crystal, case, functional, remark, transition level above valence band of amorphous InGa3Zn2O8 (0/-1) [eV], transition level below conduction band of amorphous InGa3Zn2O8 (0/-1) [eV], transition level above valence band of amorphous HfO2 (0/-1) [eV], transition level below conduction band of amorphous HfO2 (0/-1) [eV]
Ga on Hf's site near the interface of amorphous HfO2 on amorphous InGa3Zn2O8, "1.5 Å into the amorphous HfO2 from interface 2, at a site bonded to 6 O", HSE06, one site in one model; a metastable level; includes a wider rearrangement of the stack; this method missed its lab check, 1.25, 1.61, 1.18, 4.38